First-principles data

LAK on r²SCAN geometries gives a Ga atom (bonded to 4 O; 2.33 Å from the defect) at interstitial H (charge -1; as a hydroxyl; nearest metals Ga at 2.3 Å, Zn at 2.4 Å, Ga at 2.5 Å, Ga at 2.5 Å and Zn at 2.7 Å) in amorphous gallium-zinc oxide (2:1 Ga:Zn) (remark: such values missed their lab check; a learned potential made the glass; metals trap two of the electrons; includes a lasting rearrangement of the glass) a quadrupole coupling C_Q of ⁷¹Ga of 20.2 MHz. LAK on r²SCAN geometries gives a Ga atom (bonded to 4 O; 3.77 Å from the defect) at interstitial H (charge +1; as a hydroxyl; nearest metals Zn at 2.3 Å, In at 2.6 Å, Ga at 2.8 Å, Zn at 2.9 Å and Ga at 2.9 Å) in amorphous oxide with a metal composition of In:Ga:Zn = 1:3:2 (remark: such values missed their lab check; a learned potential made the glass; includes a lasting rearrangement of the glass) a quadrupole coupling C_Q of ⁷¹Ga of -8.8 MHz. r2SCAN gives a Ga atom (bonded to 4 O; to 5 O without the defect; 2.56 Å from the defect) at an O vacancy (charge +2; the missing O was bonded to 3 Ga; nearest metals Ga at 2.2 Å, Ga at 2.6 Å, Ga at 2.9 Å, Ga at 3.1 Å and Ga at 3.1 Å) in amorphous indium-gallium oxide (1:5 In:Ga) (remark: such values missed their lab check; a learned potential made the glass) a quadrupole coupling C_Q of ⁷¹Ga of -19.9 MHz and a field-gradient asymmetry η of 0.74. r²SCAN with semicore states predicts that a Ga atom (bonded to 4 O at 1.84 to 1.94 Å) in amorphous oxide with a metal composition of In:Ga:Zn = 1:4:1 (sample 8, generated by quenching, no defect introduced) (remark: such values missed their lab check; a learned potential made the glass) has a quadrupole coupling C_Q of ⁷¹Ga of -14.0 MHz. r2SCAN predicts that a Ga atom (bonded to 6 O; 3.81 Å from the defect) at an O vacancy holding one H (charge +1; as H on metal; the missing O was bonded to 2 In, 1 Ga and 1 Zn; nearest metals Ga at 1.8 Å, Zn at 2.1 Å, In at 2.2 Å, In at 2.5 Å and In at 3.4 Å) in amorphous In-Ga-Zn oxide (In:Ga:Zn = 3:2:1) (remark: such values missed their lab check; a learned potential made the glass) has a quadrupole coupling C_Q of ⁷¹Ga of 16.5 MHz and a field-gradient asymmetry η of 0.55. r2SCAN gives a Ga atom (bonded to 5 O; 3.28 Å from the defect) at an O vacancy holding two H (charge +2; as one H on metal and a hydroxyl; the missing O was bonded to 3 In and 1 Zn; nearest metals In at 2.1 Å, In at 2.3 Å, Zn at 2.3 Å, In at 2.6 Å and Ga at 3.3 Å) in amorphous oxide with a metal composition of In:Ga:Zn = 4:1:1 (remark: such values missed their lab check; a learned potential made the glass; the sign means little, as η is near 1) a quadrupole coupling C_Q of ⁷¹Ga of -16.2 MHz and a field-gradient asymmetry η of 0.94. r2SCAN gives a Ga atom (bonded to 5 O; 2.95 Å from the defect) at interstitial H (charge -1; as H on metal; nearest metals Ga at 1.6 Å, Zn at 2.2 Å, Zn at 2.8 Å, Ga at 2.9 Å and Ga at 3.0 Å) in amorphous gallium-zinc oxide (5:1 Ga:Zn) (remark: such values missed their lab check; a learned potential made the glass; usually not the lowest form at this charge; the sign means little, as η is near 1) a quadrupole coupling C_Q of ⁷¹Ga of -7.2 MHz and a field-gradient asymmetry η of 0.93. LAK on r²SCAN geometries predicts that a Ga atom (bonded to 4 O; 3.09 Å from the defect) at an O vacancy with one H 3.7 Å away (charge -1; as H on metal; the missing O was bonded to 1 Ga and 3 Zn; the metals nearest to the vacant site are Ga at 1.3 Å, Ga at 1.7 Å, Zn at 2.3 Å, Zn at 3.3 Å and Zn at 3.4 Å) in amorphous oxide with a metal composition of In:Ga:Zn = 1:3:6 (remark: such values missed their lab check; a learned potential made the glass; metals trap two of the electrons, and in HSE06 such forms are almost never as stable as charge +1) has a quadrupole coupling C_Q of ⁷¹Ga of -19.4 MHz. r2SCAN predicts that a Ga atom (bonded to 4 O; 3.44 Å from the defect) at interstitial H (charge -1; as H on metal; nearest metals Zn at 1.6 Å, Zn at 1.7 Å, Zn at 2.8 Å, Zn at 3.1 Å and Zn at 3.2 Å) in amorphous gallium-zinc oxide (1:5 Ga:Zn) (remark: such values missed their lab check; a learned potential made the glass; usually not the lowest form at this charge; includes a lasting rearrangement of the glass) has a quadrupole coupling C_Q of ⁷¹Ga of -17.0 MHz and a field-gradient asymmetry η of 0.82. LAK on r²SCAN geometries gives a Ga atom (neighbours O at 1.82, 1.88, 1.91 and 1.94 Å; nearest metal Zn at 2.89 Å; 2.55 Å from the defect) at interstitial H (charge +1; as a hydroxyl; nearest metals In at 2.5 Å, In at 2.5 Å, Ga at 2.5 Å, Ga at 2.5 Å and In at 2.9 Å) in amorphous oxide with a metal composition of In:Ga:Zn = 2:1:1 (remark: such values missed their lab check; a learned potential made the glass) a quadrupole coupling C_Q of ⁷¹Ga of -22.3 MHz and a field-gradient asymmetry η of 0.28. r²SCAN with semicore states gives a Ga atom (bonded to 4 O at 1.78 to 1.87 Å) in amorphous In-Ga-Zn oxide (In:Ga:Zn = 1:2:1) (defect-free, quenched sample 6) (remark: such values missed their lab check; a learned potential made the glass) a quadrupole coupling C_Q of ⁷¹Ga of 34.4 MHz. HSE06 on r²SCAN geometries gives a Ga atom (bonded to 4 O; 2.32 Å from the defect) at interstitial H (charge -1; as a hydroxyl; nearest metals Ga at 2.3 Å, Ga at 2.3 Å, Ga at 2.4 Å, Ga at 2.5 Å and Ga at 2.9 Å) in amorphous Ga₂O₃ (remark: such values missed their lab check; a learned potential made the glass; metals trap two of the electrons; includes a lasting rearrangement of the glass) a quadrupole coupling C_Q of ⁷¹Ga of -29.5 MHz. HSE06 on r²SCAN geometries predicts that a Ga atom (bonded to 4 O; 3.70 Å from the defect) at an O vacancy with one H 4.8 Å away (charge -1; as H on metal; the missing O was bonded to 1 In and 2 Zn; the metals nearest to the vacant site are In at 1.4 Å, Zn at 2.0 Å, Zn at 2.5 Å, Zn at 3.1 Å and Zn at 3.3 Å) in amorphous oxide with a metal composition of In:Ga:Zn = 1:1:2 (remark: such values missed their lab check; a learned potential made the glass; metals trap two of the electrons, and in HSE06 such forms are almost never as stable as charge +1) has a quadrupole coupling C_Q of ⁷¹Ga of 32.7 MHz. r2SCAN gives a Ga atom (bonded to 5 O; 3.40 Å from the defect) at an O vacancy (charge +2; the missing O was bonded to 2 In, 1 Ga and 1 Zn; nearest metals In at 2.3 Å, Zn at 2.3 Å, In at 2.9 Å, Ga at 2.9 Å and Ga at 3.4 Å) in amorphous oxide with a metal composition of In:Ga:Zn = 2:3:1 (remark: such values missed their lab check; a learned potential made the glass) a quadrupole coupling C_Q of ⁷¹Ga of -12.2 MHz and a field-gradient asymmetry η of 0.58. LAK on r²SCAN geometries gives a Ga atom (neighbours O at 1.82, 1.83 and 1.86 Å; H at 1.60 Å; nearest metal Ga at 3.13 Å; 1.6 Å from the defect) at an O vacancy with one H 2.1 Å away (charge -1; as H on metal; the missing O was bonded to 3 Ga; the metals nearest to the vacant site are Ga at 1.7 Å, In at 1.7 Å, Ga at 2.7 Å, Ga at 3.3 Å and Ga at 3.4 Å) in amorphous In-Ga oxide (In:Ga = 1:1) (remark: such values missed their lab check; a learned potential made the glass; metals trap two of the electrons, and in HSE06 such forms are almost never as stable as charge +1; includes a lasting rearrangement of the glass) a quadrupole coupling C_Q of ⁷¹Ga of -11.4 MHz and a field-gradient asymmetry η of 0.62. r2SCAN gives a Ga atom (bonded to 4 O; 3.89 Å from the defect) at an O vacancy (charge 0; the missing O was bonded to 4 Zn; nearest metals Zn at 1.7 Å, Zn at 1.8 Å, Zn at 2.0 Å, Zn at 3.1 Å and Zn at 3.3 Å) in amorphous gallium-zinc oxide (1:2 Ga:Zn) (remark: such values missed their lab check; a learned potential made the glass) a quadrupole coupling C_Q of ⁷¹Ga of 19.9 MHz and a field-gradient asymmetry η of 0.46. r²SCAN with semicore states predicts that a Ga atom (bonded to 5 O at 1.87 to 1.98 Å) in amorphous indium-gallium oxide (1:2 In:Ga) (sample 5, generated by quenching, no defect introduced) (remark: such values missed their lab check; a learned potential made the glass) has a quadrupole coupling C_Q of ⁷¹Ga of -18.2 MHz. HSE06 on r²SCAN geometries gives a Ga atom (bonded to 5 O; 2.57 Å from the defect) at interstitial H (charge +1; as a hydroxyl; nearest metals Zn at 2.3 Å, Ga at 2.6 Å, Ga at 2.6 Å, Zn at 2.6 Å and Zn at 2.7 Å) in amorphous gallium-zinc oxide (1:1 Ga:Zn) (remark: such values missed their lab check; a learned potential made the glass) a quadrupole coupling C_Q of ⁷¹Ga of 14.5 MHz. HSE06 on r²SCAN geometries predicts that a Ga atom (neighbours O at 1.81, 1.81, 1.86 and 1.88 Å; nearest metal Zn at 2.79 Å; 2.4 Å from the defect) at interstitial H (charge +1; as a hydroxyl; nearest metals Ga at 2.4 Å, In at 2.6 Å, Zn at 2.7 Å, Ga at 2.9 Å and Zn at 3.4 Å) in low-density a-InGaZnO₄ (ρ = 5.24 g/cm³) (remark: such values missed their lab check; a learned potential made the glass) has a quadrupole coupling C_Q of ⁷¹Ga of 10.5 MHz and a field-gradient asymmetry η of 0.85. LAK on r²SCAN geometries predicts that a Ga atom (bonded to 5 O; 2.77 Å from the defect) at an O vacancy holding one H (charge -1; as H on metal; the missing O was bonded to 3 In and 1 Ga; nearest metals Ga at 1.7 Å, In at 1.9 Å, In at 2.4 Å, In at 2.5 Å and In at 3.6 Å) in amorphous indium-gallium oxide (3:1 In:Ga) (remark: such values missed their lab check; a learned potential made the glass; it may ionize in a larger cell; metals trap two of the electrons, and in HSE06 such forms are almost never as stable as charge +1) has a quadrupole coupling C_Q of ⁷¹Ga of 6.2 MHz. r2SCAN predicts that a Ga atom (bonded to 4 O; 3.82 Å from the defect) at interstitial H (charge -1; as H on metal; nearest metals Zn at 1.6 Å, Zn at 1.9 Å, In at 2.0 Å, Zn at 2.2 Å and In at 3.4 Å) in amorphous oxide with a metal composition of In:Ga:Zn = 5:1:6 (remark: such values missed their lab check; a learned potential made the glass; usually not the lowest form at this charge) has a quadrupole coupling C_Q of ⁷¹Ga of -6.5 MHz and a field-gradient asymmetry η of 0.77. HSE06 on r²SCAN geometries gives a Ga atom (bonded to 5 O; 3.35 Å from the defect) at an O vacancy (charge +2; the missing O was bonded to 4 In; nearest metals In at 2.1 Å, In at 2.2 Å, In at 2.4 Å, In at 2.7 Å and In at 3.2 Å) in amorphous In-Ga oxide (In:Ga = 2:1) (remark: such values missed their lab check; a learned potential made the glass) a quadrupole coupling C_Q of ⁷¹Ga of -26.5 MHz. LAK on r²SCAN geometries gives a Ga atom (bonded to 4 O; 2.62 Å from the defect) at interstitial H (charge -1; as a hydroxyl; nearest metals Zn at 2.6 Å, In at 2.6 Å, Ga at 2.6 Å, Zn at 2.6 Å and Ga at 2.7 Å) in amorphous oxide with a metal composition of In:Ga:Zn = 5:1:3 (remark: such values missed their lab check; a learned potential made the glass; it may ionize in a larger cell; metals trap two of the electrons, and in HSE06 such forms are almost never as stable as charge +1; includes a lasting rearrangement of the glass) a quadrupole coupling C_Q of ⁷¹Ga of 10.1 MHz. r2SCAN predicts that a Ga atom (neighbours O at 1.85, 1.85 and 1.86 Å; H at 1.61 Å; nearest metal In at 3.03 Å; 1.61 Å from the defect) at an O vacancy holding one H (charge +1; as H on metal; the missing O was bonded to 2 Ga and 1 Zn; nearest metals Ga at 1.7 Å, Zn at 2.1 Å, Ga at 2.8 Å, Zn at 2.9 Å and In at 3.4 Å) in amorphous oxide with a metal composition of In:Ga:Zn = 2:1:2 (remark: such values missed their lab check; a learned potential made the glass; includes a lasting rearrangement of the glass) has a quadrupole coupling C_Q of ⁷¹Ga of -7.4 MHz and a field-gradient asymmetry η of 0.63.